{"formula": "ScTiHf2Pd12", "sg": "I4/mmm", "xc": "SevenNet-0 (machine-learned potential)", "arithmetic mean of the Voigt and Reuss shear moduli [GPa]": 43.74, "E_VRH [GPa]": 120.3, "maximum phonon frequency at Γ (simulation cell) [cm⁻¹]": 186.3, "formation energy referenced to the P4/mmm phases of ScHfPd₆ and TiHfPd₆ [meV/atom]": 4.989, "isotropic Poisson ratio (VRH)": 0.375, "longitudinal wave velocity of the polycrystalline aggregate [km s⁻¹]": 4.408}
{"formula": "Ca3SO5", "sg": "Imm2", "xc": "PBEsol", "arithmetic mean of the Voigt and Reuss shear moduli [GPa]": 34.90, "E_VRH [GPa]": 90.82, "maximum phonon frequency at Γ (simulation cell) [cm⁻¹]": 892.0, "isotropic Poisson ratio (VRH)": 0.301, "longitudinal wave velocity of the polycrystalline aggregate [km s⁻¹]": 6.342, "shear sound speed (polycrystalline) [km s⁻¹]": 3.382}
{"formula": "Y₃CuZn₂", "sg": "P4/mmm, #123", "xc": "PET-OMAD-S (machine-learned potential)", "arithmetic mean of the Voigt and Reuss shear moduli [GPa]": 31.11, "E_VRH [GPa]": 80.20, "elastic stiffness constant C11 [GPa]": 92.85, "elastic stiffness constant C12 [GPa]": 48.26, "elastic stiffness constant C13 [GPa]": 49.52, "elastic stiffness constant C33 [GPa]": 90.01}
{"formula": "CoPt₄", "sg": "I4/m, #87", "xc": "PET-OMat-S (machine-learned potential)", "arithmetic mean of the Voigt and Reuss shear moduli [GPa]": 70.11, "E_VRH [GPa]": 189.9, "elastic stiffness constant C11 [GPa]": 298.4, "elastic stiffness constant C12 [GPa]": 168.2, "elastic stiffness constant C13 [GPa]": 186.0, "elastic stiffness constant C33 [GPa]": 278.0}
{"formula": "V₂CGe", "sg": "R3m, #160", "xc": "SevenNet-l3i5 (machine-learned potential)", "arithmetic mean of the Voigt and Reuss shear moduli [GPa]": 47.67, "E_VRH [GPa]": 129.8, "elastic stiffness constant C11 [GPa]": 228.7, "elastic stiffness constant C12 [GPa]": 118.4, "elastic stiffness constant C13 [GPa]": 118.8, "elastic stiffness constant C33 [GPa]": 232.8}
{"formula": "GaSI", "sg": "Pmn2₁, #31", "xc": "HSE06+D3(BJ)", "arithmetic mean of the Voigt and Reuss shear moduli [GPa]": 14.18, "E_VRH [GPa]": 34.98, "isotropic Poisson ratio (VRH)": 0.234}
{"formula": "Sr₃RhC₃P₂N", "sg": "Pm, #6", "xc": "PBEsol", "arithmetic mean of the Voigt and Reuss shear moduli [GPa]": 16.95, "E_VRH [GPa]": 43.06, "isotropic Poisson ratio (VRH)": 0.271, "longitudinal wave velocity of the polycrystalline aggregate [km s⁻¹]": 3.724, "shear sound speed (polycrystalline) [km s⁻¹]": 2.089, "θD^el [K]": 253.2}
{"formula": "Rb₅CuBi₂", "sg": "R3̄m, #166", "xc": "r²SCAN", "arithmetic mean of the Voigt and Reuss shear moduli [GPa]": 4.53, "E_VRH [GPa]": 12.26, "elastic stiffness constant C11 [GPa]": 26.56, "elastic stiffness constant C12 [GPa]": 10.95, "elastic stiffness constant C13 [GPa]": 3.53, "elastic stiffness constant C33 [GPa]": 36.40}
{"formula": "MgZn₂Hg₂S₃Se₂", "sg": "C2, #5", "xc": "PET-OMat-S (machine-learned potential)", "arithmetic mean of the Voigt and Reuss shear moduli [GPa]": 19.94, "E_VRH [GPa]": 53.05, "maximum phonon frequency at Γ (simulation cell) [cm⁻¹]": 317.6, "formation energy referenced to the I4̄m2 phases of MgZn₄S₃Se₂ and MgHg₄S₃Se₂ [meV/atom]": 3.799, "isotropic Poisson ratio (VRH)": 0.330, "longitudinal wave velocity of the polycrystalline aggregate [km s⁻¹]": 3.798}
{"formula": "Ga₃AlAs₂Sb₂", "sg": "Cm, #8", "xc": "SevenNet-l3i5 (machine-learned potential)", "arithmetic mean of the Voigt and Reuss shear moduli [GPa]": 22.63, "E_VRH [GPa]": 58.85, "isotropic Poisson ratio (VRH)": 0.300, "theoretical Vickers hardness (Hv, empirical model) [GPa]": 3.417, "longitudinal wave velocity of the polycrystalline aggregate [km s⁻¹]": 4.036, "shear sound speed (polycrystalline) [km s⁻¹]": 2.157}
{"formula": "Sc₂ZrNiCu₂Al₃", "sg": "Amm2, #38", "xc": "PBEsol", "remark": "doubtful", "arithmetic mean of the Voigt and Reuss shear moduli [GPa]": 56.63, "E_VRH [GPa]": 146.6, "isotropic Poisson ratio (VRH)": 0.294, "longitudinal wave velocity of the polycrystalline aggregate [km s⁻¹]": 6.122, "shear sound speed (polycrystalline) [km s⁻¹]": 3.307, "θD^el [K]": 436.5}
{"formula": "RhPt4Pd7", "sg": "P-3m1", "xc": "PET-OMat-S (machine-learned potential)", "arithmetic mean of the Voigt and Reuss shear moduli [GPa]": 51.68, "E_VRH [GPa]": 142.6, "elastic stiffness constant C11 [GPa]": 298.5, "elastic stiffness constant C12 [GPa]": 158.9, "elastic stiffness constant C13 [GPa]": 143.2, "elastic stiffness constant C33 [GPa]": 290.4}
{"formula": "TaSi₂C₃", "sg": "Cmc2₁, #36", "xc": "PET-OMat-S (machine-learned potential)", "arithmetic mean of the Voigt and Reuss shear moduli [GPa]": 99.73, "E_VRH [GPa]": 257.4, "isotropic Poisson ratio (VRH)": 0.291, "longitudinal wave velocity of the polycrystalline aggregate [km s⁻¹]": 7.154, "shear sound speed (polycrystalline) [km s⁻¹]": 3.886, "θD^el [K]": 572.7}
{"formula": "V₆Ni₃Pt", "sg": "Amm2, #38", "xc": "PET-OMat-S (machine-learned potential)", "arithmetic mean of the Voigt and Reuss shear moduli [GPa]": 41.69, "E_VRH [GPa]": 116.8, "maximum phonon frequency at Γ (simulation cell) [cm⁻¹]": 318.9, "isotropic Poisson ratio (VRH)": 0.400, "longitudinal wave velocity of the polycrystalline aggregate [km s⁻¹]": 5.326, "shear sound speed (polycrystalline) [km s⁻¹]": 2.170}
{"formula": "chalcopyrite AgAlSe₂", "xc": "PBEsol", "arithmetic mean of the Voigt and Reuss shear moduli [GPa]": 18.26, "E_VRH [GPa]": 49.88, "elastic stiffness constant C11 [GPa]": 80.54, "elastic stiffness constant C12 [GPa]": 54.76, "elastic stiffness constant C13 [GPa]": 54.06, "elastic stiffness constant C33 [GPa]": 72.90}
{"formula": "Li₂SrAg₂P₂", "sg": "R3̄m, #166", "xc": "PET-MAD-S 1.6 (machine-learned potential)", "arithmetic mean of the Voigt and Reuss shear moduli [GPa]": 34.68, "E_VRH [GPa]": 86.21, "elastic stiffness constant C11 [GPa]": 130.7, "elastic stiffness constant C12 [GPa]": 45.83, "elastic stiffness constant C13 [GPa]": 16.47, "elastic stiffness constant C33 [GPa]": 97.16}